{"compound": "amorphous HfO₂ with 6.7 F/nm²", "system": "ligand transfer F* + NbCl5 → Cl* + NbFCl4, which hands Cl to a top Hf atom (originally bonded to 5 F and 1 O), surface unit cell of 1.19 nm²", "method": "r²SCAN+rVV10", "remark": "one patch of a glass that a learned potential made; the ligand ends on another atom; the surface is metastable, as it has a lower form", "zero-point correction to the reaction energy (from the separated reactants to the separated products) [eV]": 0.00}
{"compound": "otherwise clean Si₀.₅Ge₀.₅(001)(2×1) of an unrelaxed epilayer lattice-locked to silicon, −2.0% biaxial strain", "system": "reaction Cl* + H* → HCl(g) (recombinative desorption) at neighbouring atoms of two dimers in one row (Si-Cl and Si-H), surface cell area 2.36 nm²", "method": "r²SCAN+rVV10", "remark": "one random arrangement of the alloy", "zero-point correction to the reaction energy (to the separated products) [eV]": -0.08}
{"compound": "otherwise clean Si(001)-(2×1) surface", "system": "reaction Br* + H* → HBr(g) (recombinative desorption) at neighbouring atoms of two dimers in one row (Si-Br and Si-H), surface cell area 2.36 nm²", "method": "r²SCAN+rVV10", "remark": "the reference surface relaxed to a lower form", "zero-point correction to the reaction energy (to the separated products) [eV]": -0.09}
{"compound": "hydroxylated α-Al₂O₃(0001) surface (15.3 bridging OH/nm²)", "system": "etch step *Al + *OH + HF(g) + NH3(g) → *Al-F + H2O(g) + NH3(g) (HF turning OH into H2O, with NH3 as the proton's relay), surface unit cell of 1.37 nm²", "method": "r²SCAN+rVV10", "remark": "a surface atom is also pulled from its site", "zero-point correction to the reaction energy (from the separated reactants to the separated products) [eV]": -0.01}
{"compound": "amorphous SiO2 with 4.1 Si-CH3 per nm²", "system": "etch step (*O)3Si(CH3) + HF(g) + NH3(g) → (*O)2SiF(CH3) + *OH + NH3(g) (HF breaking the Si-O back bond, with NH3 as the proton's relay), at the Si that starts bonded to O at 1.61, O at 1.64, O at 1.66 and C at 1.84 Å, whose 1.66 Å bond breaks, 1.45 nm² cell", "method": "r²SCAN+rVV10", "remark": "may include the release of crowding strain; one patch of a glass that a learned potential made; one site of one small amorphous model", "zero-point correction to the reaction energy (from the separated reactants to the separated products) [eV]": 0.06}
{"compound": "hydroxylated monoclinic ZrO2(-111), with 4.5 bridging OH per nm²", "system": "reaction O-H* + O-Zr(NMe2)3* → (O)2Zr(NMe2)2* + HNMe2 (later ligand exchange; following O-H* + Zr(NMe2)4 → O-Zr(NMe2)3* + HNMe2; the grafted Zr is bonded to two O of the surface), 1.33 nm² cell", "method": "r²SCAN+rVV10", "remark": "other bonds change too", "zero-point correction to the reaction energy (to the separated products) [eV]": -0.03}
{"compound": "clean Ge(001)-(2×1) surface, εxx = εyy = +1.5%", "system": "reaction BH3(g) → BH2* + H* (dissociative adsorption) at the two atoms of one dimer (bare Ge and bare Ge), surface cell area 2.64 nm²", "method": "r²SCAN+rVV10", "remark": "other bonds change too", "zero-point correction to the reaction energy (from the separated reactants to the product) [eV]": 0.06}
{"compound": "amorphous InGaZnO₄ surface with an OH density of 6.9 nm⁻²", "system": "reaction O-H* + O-AlEt2* → (O)2AlEt* + C2H6 (later ligand exchange; following O-H* + AlEt3 → O-AlEt2* + C2H6; the grafted Al is bonded to one O and one OH of the surface), surface cell area 1.16 nm²", "method": "r²SCAN+rVV10", "remark": "one patch of a glass that a learned potential made; other bonds change too", "zero-point correction to the reaction energy (to the separated products) [eV]": -0.01}
{"compound": "Hf₂Si₂O₅N₂ glass", "system": "reaction Si-N + H2O → Si-OH + H-N of one molecule with one Si-N bond, at one 1.69 Å bond picked as typical, with the attacked Si bonded to 3 O and 1 N, and the leaving N to 2 Si and 1 Hf at angles of 121° and 139° to the bond", "method": "r²SCAN+rVV10", "remark": "a learned potential made the glass; other bonds change too; the attacked bond doesn't fully break", "zero-point correction to the reaction energy (from the free gas and the empty glass) [eV]": 0.13}
{"compound": "β-Si3N4(0001) with 6.0 NH2 and 6.0 NH per nm²", "system": "etch step (*N)2(*NH)SiBr + HF(g) + H2O(g) → (*N)2SiBrF···*NH2 + H2O(g) (HF adding across the Si-N back bond (to *NH), with H2O as the proton's relay), 1.50 nm² cell", "method": "r²SCAN+rVV10", "remark": "other bonds change too; the product isn't quite the equation's", "zero-point correction to the reaction energy (from the separated reactants to the separated products) [eV]": 0.13}
{"compound": "amorphous Si₂N₂O with NH₂, OH and NH surface densities of 1.7, 3.4 and 3.4 nm⁻², respectively", "system": "etch step (*NH)2(*O)SiF + HF(g) + H2O(g) → (*NH)(*O)SiF2 + *NH2 + H2O(g) (HF breaking the Si-N back bond, with H2O as the proton's relay), at the Si initially coordinated to one F (1.59 Å), one O (1.64 Å) and two N (1.69, 1.71 Å), cleavage of its 1.71 Å bond, 1.18 nm² surface cell", "method": "r²SCAN+rVV10", "remark": "its edge-sharing tetrahedra may be unusually reactive; one patch of a glass that a learned potential made; one site of one small amorphous model; the surface is metastable, as it has a lower form", "zero-point correction to the reaction energy (from the separated reactants to the separated products) [eV]": 0.11}
{"compound": "otherwise H-covered 4H-SiC(000-1)", "system": "reaction SiHCl(g) → SiHCl* (addition to dangling bonds; one Si atom bonds to the bare site) at a bare C atom, a neighbouring C bears H, 0.98 nm² cell", "method": "r²SCAN+rVV10", "zero-point correction to the reaction energy (from the separated reactants to the product) [eV]": 0.10}